Simulation summary

[rev-vdW-DF2] (111)-oriented germanium passivated with one hydrogen atom on each topmost atom, ordered monolayer of the alkene C12H7F17 (Ge-H* + R-CH=CH2 → Ge-CH2CH2R*, R = 1H,1H,2H,2H-perfluorodecyl) (remark: this kind of calculation missed its lab check): molecular areal density of lowest energy per molecule (candidates 2.41, 2.89 and 3.61) = 2.89 molecules/nm²
[HSE] wurtzite ZnO (P63mc), selenium-for-oxygen substitution, ground-state configuration in each charge state (remark: not checked against measurements): CTL (+1/0) referenced to the valence band edge, -2% in-plane biaxial strain on (001) = 0.317 eV